Q: What does r2SCAN+rVV10 give for Se-for-anion substituted Pca21 ZrO2, 3.12% of the anion sites (stress-free, Zr32O62Se2 cell) (remark: not checked against measurements)?
A: The average ion-clamped dielectric constant ε∞ is 5.39.

Q: What does HSE06//r2SCAN+rVV10 give for initially bare InP(110), after adsorbing 2.0 O per nm² (1.47 nm² cell) (remark: a rebuilt layer, which a real surface needn't reach; r2SCAN+rVV10 missed its lab check on level shifts)?
A: The E_HOMO of the slab's top half (vs. vacuum level) is -5.63 eV and the CBM of the slab's upper half vs. vacuum is -3.89 eV.

Task: estimate the r2SCAN+rVV10 result for an α-In2Se3-type monolayer of In2SSe2 (Se-In-S-In-Se from the bottom) (in a form with sixfold metals and the middle anion off-centre, on the polar form's lattice) (remark: not checked against measurements).
Answer: ΔE_tot w.r.t. the polar polymorph 51.67 meV per 5-atom cell

Task: estimate the rev-vdW-DF2//r2SCAN+rVV10 result for the reaction O-H* + Ni(iPr-amd)2 → O-Ni(iPr-amd)* + HiPr-amd (first ligand exchange; iPr-amd = N,N'-diisopropylacetamidinato) on hydroxylated monoclinic HfO2(-111) surface with terminal and bridging OH densities of 2.3 and 2.3 nm⁻², respectively (1.31 nm² cell) (remark: not checked against measurements).
Answer: ΔE_rxn from the separated reactants to the separated products -0.96 eV, reaction energy ΔE, separated reactants → separated products, at the most favorable site found -0.94 eV, ΔE_rxn from the separated reactants to the adsorbed products, prior to desorption -2.02 eV and product desorption energy 1.05 eV

Q: What does r2SCAN on r2SCAN+rVV10 geometries give for γ-InSe:Cl (R3m) with 6.25% of Se replaced by Cl (1.1 × 10^21 cm^-3) (bulk layered crystal, periodic array of neutral dopants, site beside 3 In (in its layer's upper half, along z), at the undoped r2SCAN+rVV10 lattice, no spin-orbit coupling) (remark: the same calculation in HSE06 missed its lab check)?
A: The Burstein–Moss shift of the undoped host at the same electron concentration in the rigid-band approximation is 0.989 eV, the optical mass m_opt of the unperturbed host bands filled to the same electron concentration is 0.403 m0 and the unscreened Drude plasma frequency of the pure host with equivalent rigid-band electron doping is 1.90 eV.

Task: estimate the r2SCAN result for the (N_Ge–Sb_Ge) defect complex in diamond-cubic Ge (at the measured lattice, charge 0, atom: Sb with 3 Ge at 2.61 to 2.62 Å and 1 N at 3.13 Å, part of the defect).
Answer: ground-state partial charge on antimony from Bader analysis 0.03 e

Task: estimate the PBEsol ΔSCF on r2SCAN+rVV10 geometries result for a C atom (in C4CrO4; bonded to O and Cr; one of 3 alike) of reacted Cr(CO)6 (split into C4CrO4 (on Ir), CO2 (with O from the slab, with no bond to the surface) and CO (on Ir)) on Ir(111) with one fcc-bound O atom per four top-layer Ir atoms (2×2 periodicity) (coverage 0.98 per nm²) (remark: not checked against measurements; other products may be lower).
Answer: C 1s BE shift (adsorbate-free surface WF added, ref. C bound to O and Cr in Cr(CO)6 gas) -2.12 eV

Task: estimate the optB86b-vdW on r2SCAN geometries result for vacancy-mediated migration of Sb in Ni2Si [Pnma, no. 62] (starting from Sb on Ni's site and a vacancy of Ni, whose lowest pair has Sb moved to Si's site, axes b < a < c) (remark: the same calculation in r2SCAN missed its lab check; an upper bound).
Answer: activation energy of diffusion at a fixed vacancy concentration 0.78 eV

Q: What does optB88-vdW//rev-vdW-DF2 give for the reaction SiH2OCH3* → CH3O* + SiH2* on Si-terminated HfSi(210) (axes b < c < a) (remark: not checked against measurements)?
A: The energy change of the surface reaction, each species adsorbed on its own is -0.11 eV.

Q: What does PBEsol give for anatase TiO2 with 1 Ga for Ti and 1 V for Ti in 16 formula units (lowest arrangement found, stress-free, space group P1, the ideal anatase cell's axes a ≤ b) (remark: the same calculation in PBEsol on the r2SCAN+rVV10 structure missed its lab check)?
A: The high-frequency dielectric constant along a is 6.80, the high-frequency dielectric constant along b is 6.66 and the clamped-ion dielectric constant in the c direction is 6.30.

Task: estimate the ωB97M-V/C-PCM//B3LYP-D4 result for the Si–Si bond-breaking reaction of NH4⁺/F⁻ with SiH(OH)2-SiH3, a cluster model for silicon, in water (3 further explicit waters, etchant at 1 mol/L, its parts already together, associative path) (remark: this method missed its lab check; the change with temperature is unreliable).
Answer: decadic logarithm of the Eyring–Polanyi rate per bond in s⁻¹ at 80 °C with the pre-formed etchant complex at 1 mol dm⁻³ 5.2

Task: estimate the r2SCAN+rVV10 result for the etch step (*NH)2(*O)Si(OH) + H2O(g) → (*NH)(*O)Si(OH)2 + *NH2 (H2O breaking the Si-N back bond, with a neighbouring group of the surface as the proton's relay) on amorphous Si2N2O surface with 1.7 NH2/nm², 3.4 OH/nm² and 3.4 NH/nm² (at the Si that starts bonded to O at 1.62, O at 1.66, N at 1.70 and N at 1.73 Å, whose 1.73 Å bond breaks, 1.18 nm² cell) (remark: not checked against measurements; one patch of a glass that a learned potential made; one site of one small amorphous model; the surface is metastable, as it has a lower form).
Answer: initial-state adsorption energy Ead (negative for binding) -0.74 eV and reaction energy at the most favourable site found (product relative to separated reactants) -1.04 eV